{"compound": "W substituting for Al at the Σ5 (310)[001] symmetric tilt grain boundary in θ-CuAl2", "system": "1.1 solute atoms/nm²", "method": "PBEsol + Landauer transport", "remark": "the same calculation in r2SCAN missed its lab check on pure metals' clean boundaries; may include another fault beside the boundary; may not be converged", "specific resistance added to the clean boundary's [fΩ m²]": 0.282, "specific resistance [fΩ m²]": 0.729, "mean electron reflection probability [%]": 41.1, "Landauer conductance per area [×10¹⁵ S/m²]": 0.5636}
{"compound": "molybdenum substituting for Al at the Σ3 (112)[1-10] symmetric tilt grain boundary in L1₂ Al3Sc", "system": "1.22 solute atoms/nm²", "method": "r2SCAN + Landauer transport", "remark": "this method missed its lab check on pure metals' clean boundaries; may not be converged", "specific resistance added to the clean boundary's [fΩ m²]": 0.040, "specific resistance [fΩ m²]": 1.82, "mean electron reflection probability [%]": 50.5, "Landauer conductance per area [×10¹⁵ S/m²]": 0.2776}
{"compound": "bcc Mo Σ17(530)/[001] symmetric tilt GB with Al solute atoms", "system": "sitting substitutionally on Mo positions, solute excess counted as 1.15 solute atoms per nm²", "method": "LAK + Landauer transport", "remark": "the same calculation in r2SCAN missed its lab check on pure metals' clean boundaries; may not be converged", "specific resistance added to the clean boundary's [fΩ m²]": 0.118, "specific resistance [fΩ m²]": 1.05, "mean electron reflection probability [%]": 54.9, "Landauer conductance per area [×10¹⁵ S/m²]": 0.5207}
{"compound": "N at the Σ9 (114)[1-10] symmetric tilt grain boundary in fcc Rh", "system": "interstitial, 3.26 solute atoms per nm²", "method": "LAK + Landauer transport", "remark": "the same calculation in r2SCAN missed its lab check on pure metals' clean boundaries; may not be converged", "specific resistance added to the clean boundary's [fΩ m²]": 0.154, "specific resistance [fΩ m²]": 0.554, "mean electron reflection probability [%]": 57.0, "Landauer conductance per area [×10¹⁵ S/m²]": 1.029}
{"compound": "Mo at the Σ5 (310)[001] symmetric tilt grain boundary in bcc W", "system": "substituting for W, 3.15 solute atoms per nm²", "method": "PBEsol + Landauer transport", "remark": "the same calculation in r2SCAN missed its lab check on pure metals' clean boundaries; may not be converged", "specific resistance added to the clean boundary's [fΩ m²]": -0.040, "specific resistance [fΩ m²]": 0.987, "mean electron reflection probability [%]": 48.4, "Landauer conductance per area [×10¹⁵ S/m²]": 0.4910}
{"compound": "Ni at the (20-21)[1-210] symmetric tilt grain boundary in hcp Ru", "system": "substituting for Ru, 4.18 solute atoms per nm²", "method": "r2SCAN + Landauer transport", "remark": "this method missed its lab check on pure metals' clean boundaries; may not be converged", "specific resistance added to the clean boundary's [fΩ m²]": 0.235, "specific resistance [fΩ m²]": 0.701, "mean electron reflection probability [%]": 51.3, "Landauer conductance per area [×10¹⁵ S/m²]": 0.7319}
{"compound": "Ni substitutionals on Ti sites at the (113) TB in C54 TiSi2", "system": "1.4 nm⁻² solute, setting a < b < c", "method": "PBEsol + Landauer transport", "remark": "the same calculation in r2SCAN missed its lab check on pure metals' clean boundaries; may not be converged", "specific resistance added to the clean boundary's [fΩ m²]": 0.12, "specific resistance [fΩ m²]": 1.78, "mean electron reflection probability [%]": 51.7, "Landauer conductance per area [×10¹⁵ S/m²]": 0.2903}
{"compound": "Si solute at the Σ9 (114)[1-10] STGB in fcc Ir", "system": "sitting substitutionally on Ir positions, solute excess counted as 3.19 solute atoms per nm²", "method": "r2SCAN + Landauer transport", "remark": "this method missed its lab check on pure metals' clean boundaries; a lower structure may exist; may not be converged", "specific resistance added to the clean boundary's [fΩ m²]": 0.079, "specific resistance [fΩ m²]": 0.629, "mean electron reflection probability [%]": 56.3, "Landauer conductance per area [×10¹⁵ S/m²]": 0.8956}
{"compound": "magnesium at the Σ3 (111) coherent twin boundary with a [1-10] tilt axis in fcc copper", "system": "sitting substitutionally on Cu positions, solute excess counted as 3.01 solute atoms per nm²", "method": "r2SCAN + Landauer transport", "remark": "this method missed its lab check on pure metals' clean boundaries; the solute hardly binds there; the solute's site lies off the boundary plane; may not be converged", "specific resistance added to the clean boundary's [fΩ m²]": 0.017, "specific resistance [fΩ m²]": 0.0421, "mean electron reflection probability [%]": 4.49, "Landauer conductance per area [×10¹⁵ S/m²]": 1.066}
{"compound": "tin on the Ru sublattice at the Σ3 (111)[1-10] symmetric tilt grain boundary in RuAl with the CsCl structure", "system": "6.49 solute atoms/nm²", "method": "r2SCAN + Landauer transport", "remark": "this method missed its lab check on pure metals' clean boundaries; the solute hardly binds there; the solute's site lies off the boundary plane; the solute changed the boundary's structure; may not be converged", "specific resistance added to the clean boundary's [fΩ m²]": 0.74, "specific resistance [fΩ m²]": 2.25, "mean electron reflection probability [%]": 75.7, "Landauer conductance per area [×10¹⁵ S/m²]": 0.3371}
{"compound": "substitutional W (Si site) at the (011) twin boundary of NiSi in the MnP structure", "system": "3.01 solute atoms/nm²", "method": "LAK + Landauer transport", "remark": "the same calculation in r2SCAN missed its lab check on pure metals' clean boundaries; the solute changed the boundary's structure; may not be converged", "specific resistance added to the clean boundary's [fΩ m²]": 1.3, "specific resistance [fΩ m²]": 3.18, "mean electron reflection probability [%]": 64.1, "Landauer conductance per area [×10¹⁵ S/m²]": 0.2013}
{"compound": "Ru substituting for Al at the Σ3 (111)[1-10] symmetric tilt grain boundary in CsCl-type NiAl", "system": "3.52 solute atoms per nm²", "method": "r2SCAN + Landauer transport", "remark": "this method missed its lab check on pure metals' clean boundaries; may not be converged", "specific resistance added to the clean boundary's [fΩ m²]": 0.196, "specific resistance [fΩ m²]": 0.895, "mean electron reflection probability [%]": 49.2, "Landauer conductance per area [×10¹⁵ S/m²]": 0.5490}